Crystal, Space group, Functional, Result
ordered Hf₀.₅Zr₀.₅B₂, P6/mmm, r²SCAN, interband contribution to ε2 at 0.5 eV 21; interband contribution to ε2 at 0.75 eV 23; interband contribution to ε2 at 1 eV 26; interband contribution to ε2 at 1.25 eV 27; interband contribution to ε2 at 1.5 eV 26; interband contribution to ε2 at 2 eV 21
IrCo₂Nb, P4/mmm, r²SCAN, interband contribution to ε2 at 0.5 eV 34; interband contribution to ε2 at 0.75 eV 23; interband contribution to ε2 at 1 eV 29; interband contribution to ε2 at 1.25 eV 31; interband contribution to ε2 at 1.5 eV 37; interband contribution to ε2 at 2 eV 50
InCuS₂, R3m, r²SCAN, interband contribution to ε2 at 3 eV 4.2; interband contribution to ε2 at 5 eV 6.5
Ca2Y2Pt3, R-3m, r²SCAN, interband contribution to ε2 at 0.5 eV 42; interband contribution to ε2 at 0.75 eV 46; interband contribution to ε2 at 1 eV 38; interband contribution to ε2 at 1.25 eV 21; interband contribution to ε2 at 1.5 eV 17; interband contribution to ε2 at 2 eV 15